rev-vdW-DF2 run on Mo(HI)(NH)I3(ads) on β-Mo2N(001) (Mo/N-term.) (remark: the program warned about an electronic state; some starts fell apart, so it may be short-lived) finished: nearest-neighbour distance from adsorbate Mo to surface Mo = 2.66 Å, shortest I–Mo bond length between adsorbate and surface = 2.80 Å, shortest N–Mo bond length between adsorbate and surface = 1.97 Å, length of the longest Mo-I bond within the adsorbed species = 3.02 Å, d(I–H) in the adsorbate = 1.65 Å, d(Mo–N) in the adsorbate = 1.92 Å
r²SCAN+rVV10//rev-vdW-DF2 run on rhodium (211) substrate carrying an adsorbed layer of atomic nitrogen, 1.07 nm² cell (remark: the slab's lower magnetic state isn't used) finished: E_form per adsorbate (mean, 0.9 nm⁻², N2(g) reference) = -0.79 eV, E_form per adsorbate (mean, 3.7 nm⁻², N2(g) reference) = -0.57 eV, E_form per adsorbate (mean, 5.6 nm⁻², N2(g) reference) = -0.42 eV, E_form per adsorbate (mean, 7.5 nm⁻², N2(g) reference) = -0.26 eV
scalar-relativistic LDA run on an isolated pair of neutral Mg and Ar atoms, lowest electronic state found, head-on collision, by centre-of-mass energy (remark: not checked against measurements) finished: minimum internuclear distance at a collision energy of 1000 eV = 0.408 Å, minimum internuclear distance at a collision energy of 3000 eV = 0.2463 Å
RPBE//rev-vdW-DF2 run on NH2 adlayer on the Si-terminated CoSi2(111) surface, 1.12 nm² cell (remark: not checked against measurements; the surface itself rearranges; may be far too high, as forms that rebuild the surface were set aside) finished: mean formation energy per adsorbate at 17.0 per nm², against NH3(g) and H2(g) = 0.66 eV
transition-state theory on rev-vdW-DF2//r²SCAN+rVV10 run on amorphous SiO2 with 4.1×10¹⁴ OH/cm², reaction O-H* + SiH4 → O-SiH3* + H2 (first ligand exchange), 1.45 nm² cell (remark: r2SCAN+rVV10 missed its lab check on barriers; one patch of a glass that a learned potential made) finished: log10 of the reaction rate per free site in s⁻¹ from the gas at 1 Torr and 100 °C = -12.5, log10 of the reaction rate per free site in s⁻¹ from the gas at 1 Torr and 200 °C = -9.5, log10 of the reaction rate per free site in s⁻¹ from the gas at 1 Torr and 300 °C = -7.4, log10 of the reaction rate per free site in s⁻¹ from the gas at 1 Torr and 400 °C = -6.0, log₁₀ of the first-order rate constant for reaction from the adsorbed state, in s⁻¹, at 100 °C = -6.9, log₁₀ of the first-order rate constant for reaction from the adsorbed state, in s⁻¹, at 200 °C = -3.2
RPBE run on Ru/Co(0001) (single adatom, 1.5% biaxial tensile strain) (remark: not checked against measurements) finished: lowest hopping diffusion barrier = 0.119 eV
HSE06 run on 4H-silicon carbide in P63mc, no. 186, interstitial B atom, in the lowest form on its migration path (remark: a rival form or path lies close; not checked against measurements) finished: charge-state +3 relaxation volume, Fermi level pinned to the valence band edge = 1.3 Å^3, charge-state +3 relaxation volume, Fermi level pinned to the conduction band edge = 2.5 Å^3
r²SCAN+rVV10 run on amorphous-phase Hf2Si2O5N2, reaction Si-N + H2O → Si-OH + H-N of one molecule with one Si-N bond, mean over 3 typical bonds (remark: this method missed its lab check on reaction energies; a learned potential made the glass; the search is unsure in glasses with a metal; many such bonds gave no path; at some sites the attacked bond doesn't fully break) finished: ΔrE relative to the infinitely separated molecule and glass, negative if exoergic = 0.45 eV